Ag3NO3Se in #161, Ca-on-Ag substitution, 1 in 12; GGA-PBEsol; substitution energy -4.59 eV
NbFeBa2O6 in #123, Ti-on-Nb substitution, 1 in 4; r²SCAN (remark: not the ground state; doubtful); substitution energy -0.33 eV